Computed values

r²SCAN predicts that Mo2BC (space group Cmcm) (remark: without LO-TO splitting) has a top optical phonon of 763 cm-1.